Simulation summary

With r2SCAN, we obtain for an extra F atom in amorphous Ti47N33O20 (mean over cells) (remark: not checked against measurements; the glass itself settled at a saddle, which makes this unsure; a cell of the glass isn't fully settled; the settled glass's own saddles weren't calculated, which makes the barrier unsure; a learned potential made the glass) a zero-point correction to the activation energy of permeation (from F2 gas) of 0.02 eV.